Calculations on the (010) surface of MgHg2S3 (space group Imm2) (18.4 Å film) with HISS yield an ionization potential of 6.97 eV.

Calculations on a (11-20) slab of BeK2Rb2As2 (space group #166) (d_slab = 8.5 Å) with PBEsol yield an ionization potential of 2.72 eV.

With PBEsol, we obtain for the (11-20) surface of SrCu2Se2 (space group P-3m1) (6.2 Å film) an ionization potential of 3.69 eV.

Calculations on a (11-20) slab of AlGa2B2As5 (space group #160) (d_slab = 3.7 Å) with HSEsol yield an ionization potential of 5.93 eV.

Calculations on a (11-20) slab of BiLaCa2O6 (space group #148) (d_slab = 12.0 Å) with r2SCAN yield an ionization potential of 5.76 eV.

Calculations on a (010) slab of SnSr5Se6 (space group #12) (d_slab = 13.1 Å) with PBEsol yield an ionization potential of 3.58 eV.

With r²SCAN+rVV10, we obtain for the (100) surface of BeCd3S4 (space group I-42m) (11.2 Å film) an ionization potential of 6.38 eV.

Calculations on a neutral antimony vacancy in a sheet of SbAsO3 (30-site supercell) with r²SCAN+D3(BJ)-ATM (remark: doubtful) yield an ionization potential of 6.79 eV.

With HSE06, we obtain for a (11-20) slab of Ga2In2N3As (space group #160) (d_slab = 7.1 Å) (remark: doubtful: this k-mesh is coarse for a metal) an ionization potential of 5.32 eV.

With PBEsol, we obtain for a (100) slab of ordered In0.6Ga0.4As0.2Sb0.8 (space group #44) (d_slab = 4.4 Å) an ionization potential of 4.78 eV.

Calculations on a nanosheet of tetragonal H4NI (1L nanosheet) with LDA yield an ionization potential of 6.93 eV.

With r²SCAN+rVV10, we obtain for a (110) slab of NiRuTi2Sb2 (space group #122) (d_slab = 4.2 Å) an ionization potential of 4.24 eV.